Simulation summary

- cleavage of the Si–O bond in Si(OSiH3)2(CH3)-OSiH3, a molecular model of low-k organosilicate glass, by aqueous H3PO4 + H3O⁺, reactants plus 3 explicit H2O, preformed etchant complex conc. 1 M, direct non-adduct route: ωB97M-V/SMD//B3LYP-D4 (remark: this method missed its lab check) Gibbs energy barrier at 25 °C (largest rise from the reactants or any minimum reached first) 79.0 kJ/mol, log10 of the Eyring rate per bond in s⁻¹ (25 °C, 1 mol/L of preassociated etchant) -1.0
- antipolar o-HfO2 (Pbca) doped with 12.5 cat.% Gd and with F on 6.25% of the anion sites, no applied stress, one SQS realization with cell contents Hf28Gd4O60F4: HSE06 on r2SCAN+rVV10 geometries (remark: not checked against measurements; 4f levels left out) computed band gap (counting any defect levels) 6.00 eV
- N vacancy near the interface of a Si3N4 layer on the polar faces of Al0.25Ga0.75N, site in Al0.25Ga0.75N, distance to interface 1 = 1.4 Å, Al0.25Ga0.75N(0001) metal face next to Si3N4: HSE06 hybrid DFT (remark: one site in one model; this method missed its lab check) transition level above valence band of Al0.25Ga0.75N (+3/+1) 0.65 eV, transition level above valence band of Al0.25Ga0.75N (+1/0) 3.26 eV, transition level above valence band of Al0.25Ga0.75N (0/-1) 3.48 eV
- the reaction Ni(CH2CHCH2)(Cp)* + H* → Ni(Cp)* + CH3CHCH2* on Ni/Si-terminated NiSi(010) (axes b < a < c): harmonic transition-state theory on rev-vdW-DF2 (remark: this method missed its lab check on barriers; a lower path, on which other bonds change too, may exist; the barrier may be far too high, as the path may not begin at the reactant's lowest pose; only an estimate, as no saddle converged) log10 of the forward rate constant in s⁻¹ (200 °C, per site at unit coverages) 1.4, log10 of the forward rate constant in s⁻¹ (300 °C, per site at unit coverages) 3.5, log10 of the forward rate constant in s⁻¹ (400 °C, per site at unit coverages) 5.0, log10 of the backward rate constant in s⁻¹ (300 °C, per site at unit coverages) -10.8
- cleavage of the Mo–O bond by HF in water for the MoO2(OH)-OMoO2OH cluster model of MoO3, 1 M etchant, 3 more waters treated explicitly, bond from the metal to the incoming group forms first: PBE0-D3(BJ)/SMD//B3LYP-D4 (remark: this method missed its lab check; includes the metal's uptake of water; the metal may hold too few waters; forms with a further bridge, which can be much lower, were left out) Gibbs energy of the reactant complex relative to the separated reactants (25 °C) 18.3 kJ/mol, Gibbs energy of the first transition state relative to the separated reactants (Mo-F forms and H transfer, 25 °C) 38.3 kJ/mol, Gibbs energy of the second transition state relative to the separated reactants (Mo-O breaks and H transfer, 25 °C) 23.7 kJ/mol, Gibbs energy of the product complex relative to the separated reactants (25 °C) 14.3 kJ/mol
- NaCl-type MgO supercell (16 f.u.) with 1 B substituting for Mg and 1 N substituting for O, stress-free monoclinic Cm phase, most stable ordering found, pseudocubic frame with a ≤ b ≤ c: DFT (PBEsol) (remark: not checked against measurements; includes local shifts around the defects) mean polar displacement of Mg along a 0.020 Å, mean polar displacement of Mg along b 0.036 Å, mean polar displacement of Mg along c 0.036 Å, ionic polarization from formal charges 24.6 μC/cm²
- bare Cu(100), B atom (bonded to 3 Cl, and to 2 Cu of the surface) of intact adsorbed BCl3, coverage 0.99 per nm²: PBEsol ΔSCF on r2SCAN+rVV10 geometries (remark: not checked against measurements) core-level B 1s binding-energy shift (relative to B bonded to 3 Cl in gaseous BCl3, after adding the adsorbate-free surface's work function) -3.77 eV
- amorphous InGaZnO4 (cooled at 3 K/ps), Zn atom (neighbours O at 1.91, 1.95 and 2.01 Å; nearest metal Zn at 2.84 Å; 1.88 Å from the defect) at an O vacancy with one H 2.8 Å away (charge 0; as H on metal; the missing O was bonded to 1 Ga and 3 Zn; the metals nearest to the vacant site are Zn at 1.9 Å, In at 2.2 Å, Zn at 2.6 Å, Zn at 2.7 Å and Zn at 3.1 Å): HSE06 on r2SCAN geometries (remark: a learned potential made the glass; it may ionize in a larger cell; this form is never the stable one in HSE06) net s spin on the atom (in its PAW sphere) 0.052 electrons, net p spin on the atom (in its PAW sphere) 0.041 electrons, net d spin on the atom (in its PAW sphere) 0.000 electrons
- wurtzite zinc monoxide [P63mc], Ir-on-Zn substitution, charge +2, spin 1/2, about Cs symmetry, nucleus: O with 4 Zn at 1.93 to 1.98 Å, 4.87 Å from the atom with the most spin, mean of 2 alike: DD-PBE0 on HSE06 geometries (remark: sensitive to the k-mesh) isotropic ¹⁷O hyperfine coupling a -1.39 MHz, axial ¹⁷O hyperfine coupling b (A∥ = a + 2b) -0.49 MHz, quadrupole coupling eQVzz/h of ¹⁷O -0.46 MHz, net spin on the atom (in its Voronoi cell) 0.002 electrons
- B1 magnesium monoxide, Ti-on-Mg substitution neighboring a Li-on-Mg substitution, charge 0, spin 1/2, about Cs symmetry, nucleus: O with 1 Ti at 2.07 Å and 5 Mg at 2.12 to 2.20 Å, 2.07 Å from the atom with the most spin: r2SCAN on HSE06 geometries (remark: in a test radical the isotropic part was over 25% off the all-electron value) isotropic ¹⁷O hyperfine coupling a 2.03 MHz, axial ¹⁷O hyperfine coupling b (A∥ = a + 2b) -0.09 MHz
- reaction Co(acac)3* → Co(CH3C(O)CC(CH3)O)(acac)2* + H* on Co/Si-terminated CoSi2(110), acac: acetylacetonate: RPBE//rev-vdW-DF2 (remark: the reactant is unbound in this method, so this means little) activation barrier from the adsorbed reactant 0.96 eV
- Ru(DMPD)2/O2 thermal ALD process for Ru on Ru(10-15), doses: 10 Pa for 2 s then 100 Pa for 10 s, with 5 s purges, dmpd: 2,4-dimethylpentadienyl: a mean-field microkinetic model on optB88-vdW//rev-vdW-DF2 (worse than guessing on published processes) (remark: this model missed its lab check; every site acts as a step edge in the model; the precursor already loosens a ligand as it lands; the model has no sink for the precursor's carbon, so any that stays limits growth; saturation is unsure, as dense layers rebuild the surface; self-limited growth, with solid RuO2 favoured) net Ru growth per cycle (200 °C) 1.4 atoms/nm²